With one-shot HSE06 on r2SCAN+rVV10 orbitals and geometries, we obtain for free-standing SnO$_{2}$ in the rutile structure (P42/mnm, (001) slab, thickness = 8 cation layers) (no adsorbates) (remark: not checked against measurements; a one-shot gap may be too wide; the k-mesh can miss a band edge) an electron affinity averaged over both surfaces of 5.29 eV and a theoretical E$_{gap}$ (counting any surface states) of 2.3 eV.
With optB88-vdW//rev-vdW-DF2, we obtain for the fragmentation of surface-bound SiH$_{3}$SiH$_{2}$SiH$_{2}$ into SiH$_{2}$SiH$_{2}$ and SiH$_{3}$ adsorbates on ZrSi$_{2}$(021) (Si as the terminating layer, unit cell edges c < a < b) (remark: the same calculation in rev-vdW-DF2 missed its lab check) an activation energy from the adsorbed reactant of 0.61 eV.